Computed values

Ni₂HfGe₂ (space group P4/nmm, tetragonal) by r2SCAN => volume 14 Å³ per atom
ZnCd₃Sn₄As₆Sb₂ (space group P1, triclinic) by PBEsol => volume 29 Å³ per atom
LaCu2P2 (space group I4/mmm) by r²SCAN+SOC => volume 17 Å³ per atom
Sr3Ni (space group P6322) by r2SCAN => volume 41 Å³ per atom
Pb₃Hg₃SeTe₂S₃ (space group Cm, monoclinic) by r2SCAN => volume 31 Å³ per atom
CaMgZnGe₂ (space group F222, orthorhombic) by PET-OMAD-S (machine-learned potential) => volume 20 Å³ per atom
HgCd₂SSe₂ (space group P1, triclinic) by r2SCAN => volume 28 Å³ per atom
Ti2CoPd (space group Cmmm) by SevenNet-l3i5 (machine-learned potential) => volume 15 Å³ per atom